{"formula": "tetragonal BLaNNi", "sg": "P4/nmm", "case": "neutral vacancy on the La sublattice (VLa), 32-atom supercell", "xc": "DFT-PBE", "mean outward NN displacement Δr around the defect [angstrom]": 0.023, "max. displacement of host atoms [angstrom]": 0.211}
{"formula": "rhombohedral GeSb₂Se₂Te₂", "sg": "R3m", "case": "neutral vacancy on the Te sublattice (VTe) (next to 6 Sb), 28-atom supercell", "xc": "rev-vdW-DF2", "mean outward NN displacement Δr around the defect [angstrom]": -0.153, "max. displacement of host atoms [angstrom]": 0.301}
{"formula": "Si2GeN4", "sg": "P1", "case": "neutral N vacancy (site 9 of 16), 28-atom cell", "xc": "DFT (r2SCAN)", "mean outward NN displacement Δr around the defect [angstrom]": -0.088, "max. displacement of host atoms [angstrom]": 0.185}
{"formula": "O3-CrNaO₂", "sg": "R3̄m", "case": "neutral vacancy on the Na sublattice (VNa), 28-atom supercell", "xc": "DFT (r2SCAN)", "remark": "not the ground state", "mean outward NN displacement Δr around the defect [angstrom]": 0.052, "max. displacement of host atoms [angstrom]": 0.085}
{"formula": "rhombohedral BiGeSbTe₄", "sg": "R3m", "case": "neutral vacancy on the Te sublattice (VTe) (next to 3 Ge and 3 Sb), 28-atom supercell", "xc": "rev-vdW-DF2", "mean outward NN displacement Δr around the defect [angstrom]": -0.110, "max. displacement of host atoms [angstrom]": 0.473}
{"formula": "rhombohedral ordered MnS₀.₅Se₀.₅", "sg": "R3̄m", "case": "neutral Se on the Mn site (SeMn), 28-atom supercell", "xc": "DFT-PBEsol", "mean outward NN displacement Δr around the defect [angstrom]": 0.579, "max. displacement of host atoms [angstrom]": 0.712}
{"formula": "zinc-blende GaN", "case": "neutral vacancy on the N sublattice (VN), 32-atom supercell", "xc": "DFT-PBEsol", "mean outward NN displacement Δr around the defect [angstrom]": -0.045, "max. displacement of host atoms [angstrom]": 0.045}
{"formula": "tetragonal ordered Zr₀.₅Ti₀.₅N", "sg": "P4/mmm", "case": "neutral vacancy on the Zr sublattice (VZr), 32-atom supercell", "xc": "DFT-PBE", "mean outward NN displacement Δr around the defect [angstrom]": 0.011, "max. displacement of host atoms [angstrom]": 0.119}
{"formula": "monoclinic HfO₂", "case": "neutral vacancy on the O sublattice (VO) (4-fold site), 24-atom supercell", "xc": "DFT-PBEsol", "mean outward NN displacement Δr around the defect [angstrom]": -0.005, "max. displacement of host atoms [angstrom]": 0.048}
{"formula": "tetragonal ordered Ge₀.₅Si₀.₅O₂", "sg": "I4̄", "case": "neutral vacancy on the Ge sublattice (VGe), 30-atom supercell", "xc": "DFT (r2SCAN)", "mean outward NN displacement Δr around the defect [angstrom]": -0.315, "max. displacement of host atoms [angstrom]": 0.994}
{"formula": "tetragonal Pt₅Rh₃", "sg": "I4/mmm", "case": "neutral vacancy on the Pt sublattice (VPt) (next to 8 Pt and 4 Rh), 32-atom supercell", "xc": "DFT-PBEsol", "mean outward NN displacement Δr around the defect [angstrom]": -0.059, "max. displacement of host atoms [angstrom]": 0.075}
{"formula": "trigonal As₅GaIn₅P", "sg": "P3m1", "case": "neutral As on the In site (AsIn) (site 5 of 5), 36-atom supercell", "xc": "DFT (r2SCAN)", "mean outward NN displacement Δr around the defect [angstrom]": -0.014, "max. displacement of host atoms [angstrom]": 0.025}
{"formula": "monoclinic Hg₂STe₃Zn₂", "sg": "Pm", "case": "neutral S on the Te site (STe) (site 2 of 3), 32-atom supercell", "xc": "DFT-PBEsol", "mean outward NN displacement Δr around the defect [angstrom]": -0.213, "max. displacement of host atoms [angstrom]": 0.235}
{"formula": "trigonal Ga₂InSb₃", "sg": "P3m1", "case": "neutral vacancy on the Sb sublattice (VSb) (next to 3 Ga and 1 In), 24-atom supercell", "xc": "DFT-PBE", "mean outward NN displacement Δr around the defect [angstrom]": -0.253, "max. displacement of host atoms [angstrom]": 1.174}
{"formula": "Mg2ZnO3", "sg": "Cc", "case": "neutral O vacancy (site 3 of 3), 36-atom cell", "xc": "DFT-PBEsol", "mean outward NN displacement Δr around the defect [angstrom]": -0.102, "max. displacement of host atoms [angstrom]": 0.232}
{"formula": "monoclinic Al₄As₃GaSb₂", "sg": "Cm", "case": "neutral As on the Al site (AsAl) (next to 2 As and 2 Sb), 30-atom supercell", "xc": "DFT (r2SCAN)", "mean outward NN displacement Δr around the defect [angstrom]": 0.129, "max. displacement of host atoms [angstrom]": 0.240}
{"formula": "trigonal MgO₃Zn₂", "sg": "P3m1", "case": "neutral vacancy on the O sublattice (VO) (site 1 of 6), 36-atom supercell", "xc": "DFT-PBEsol", "mean outward NN displacement Δr around the defect [angstrom]": -0.087, "max. displacement of host atoms [angstrom]": 0.305}
{"formula": "orthorhombic Ga", "sg": "Cmce", "case": "neutral single vacancy (VGa), 32-atom supercell", "xc": "DFT-PBE", "mean outward NN displacement Δr around the defect [angstrom]": -0.245, "max. displacement of host atoms [angstrom]": 0.831}
{"formula": "orthorhombic AlLaRu", "sg": "Imma", "case": "neutral vacancy on the Ru sublattice (VRu), (001) biaxial strain ε = +2.25% (indexed on the ordered crystal's axes), 24 atoms per cell", "xc": "DFT-PBE", "mean outward NN displacement Δr around the defect [angstrom]": 0.051, "max. displacement of host atoms [angstrom]": 0.215}
{"formula": "orthorhombic F₄MnZn", "sg": "Cmmm", "case": "neutral vacancy on the Mn sublattice (VMn), 24-atom supercell", "xc": "DFT-PBE", "mean outward NN displacement Δr around the defect [angstrom]": 0.154, "max. displacement of host atoms [angstrom]": 0.284}
{"formula": "orthorhombic CdHgSeTe", "sg": "Pmm2", "case": "neutral vacancy on the Se sublattice (VSe), 32-atom supercell", "xc": "DFT-PBE", "mean outward NN displacement Δr around the defect [angstrom]": -0.088, "max. displacement of host atoms [angstrom]": 2.220}
{"formula": "trigonal CdMg₂Te₄Zn", "sg": "P3m1", "case": "neutral vacancy on the Cd sublattice (VCd), 32-atom supercell", "xc": "DFT-PBE", "mean outward NN displacement Δr around the defect [angstrom]": -0.206, "max. displacement of host atoms [angstrom]": 0.209}
{"formula": "GaAlNP", "sg": "P3m1", "case": "neutral N-on-Ga antisite, 36-atom cell", "xc": "DFT-PBE", "mean outward NN displacement Δr around the defect [angstrom]": 0.313, "max. displacement of host atoms [angstrom]": 0.525}
{"formula": "trigonal ordered Hf₀.₅Ti₀.₅Te₂", "sg": "P3̄m1", "case": "neutral vacancy on the Hf sublattice (VHf), 24-atom supercell", "xc": "PBE+D3(BJ)", "mean outward NN displacement Δr around the defect [angstrom]": -0.096, "max. displacement of host atoms [angstrom]": 0.097}
{"formula": "orthorhombic Sb₂Te₃", "sg": "Pnma", "case": "neutral vacancy on the Sb sublattice (VSb) (7-fold site), 40-atom supercell", "xc": "PBE+D3(BJ)", "mean outward NN displacement Δr around the defect [angstrom]": -0.118, "max. displacement of host atoms [angstrom]": 0.603}
{"formula": "rhombohedral Ga₂InO₆Sc", "sg": "R3", "case": "neutral In on the Sc site (InSc), 40-atom supercell", "xc": "DFT-PBEsol", "mean outward NN displacement Δr around the defect [angstrom]": 0.043, "max. displacement of host atoms [angstrom]": 0.056}
{"formula": "orthorhombic AlAs₃GaIn", "sg": "Imm2", "case": "neutral vacancy on the As sublattice (VAs) (next to 2 Al and 2 In), 30-atom supercell", "xc": "DFT-PBE", "mean outward NN displacement Δr around the defect [angstrom]": -0.208, "max. displacement of host atoms [angstrom]": 0.570}
{"formula": "orthorhombic ordered Hf₀.₂₅Zr₀.₇₅O₂", "sg": "Pmm2", "case": "neutral vacancy on the Zr sublattice (VZr) (site 1 of 2), 24-atom supercell", "xc": "DFT-PBE", "mean outward NN displacement Δr around the defect [angstrom]": 0.199, "max. displacement of host atoms [angstrom]": 0.264}
{"formula": "GeBi2Te4", "sg": "R-3m", "case": "neutral Ge-on-Te antisite (3-fold site), 28-atom cell", "xc": "rev-vdW-DF2", "mean outward NN displacement Δr around the defect [angstrom]": -0.250, "max. displacement of host atoms [angstrom]": 0.281}
{"formula": "hexagonal ordered Hf₀.₅Zr₀.₅N", "sg": "P6̄m2", "case": "neutral vacancy on the Hf sublattice (VHf), 36-atom supercell", "xc": "DFT-PBEsol", "mean outward NN displacement Δr around the defect [angstrom]": 0.109, "max. displacement of host atoms [angstrom]": 0.114}
{"formula": "WMo2Ge6", "sg": "C222", "case": "neutral Mo-on-Ge antisite (next to 5 Ge, 2 Mo and 3 W), 36-atom cell", "xc": "DFT-PBE", "mean outward NN displacement Δr around the defect [angstrom]": -0.033, "max. displacement of host atoms [angstrom]": 0.077}
{"formula": "monoclinic O₃SiZn", "sg": "Cm", "case": "neutral vacancy on the O sublattice (VO) (site 4 of 6), 40-atom supercell", "xc": "DFT-PBE", "remark": "doubtful: the cells may differ in a second way, such as a distortion that only some of them made, so their differences needn't come from the stated change", "mean outward NN displacement Δr around the defect [angstrom]": -0.212, "max. displacement of host atoms [angstrom]": 0.379}